First-principles data

crystal	space group	system	theory	remark	highest zone-center phonon frequency [cm-1]
GaInPSb	Pmm2	+1.5% [100] uniaxial strain	CHGNet 0.3.0 (machine-learned potential)	doubtful: it relaxed to a cell whose proportions differ from the given one's by over 8%; without LO-TO splitting	228
AgCu$_{2}$Pd	P4/mmm	-	PET-OMAD-S (machine-learned potential)	without LO-TO splitting	224
CdLaMg$_{4}$	P4/mmm	-	PET-OMAD-S (machine-learned potential)	without LO-TO splitting	235
ReKCl$_{6}$	R$\bar{3}$	-	DFT (PBEsol)	without LO-TO splitting	375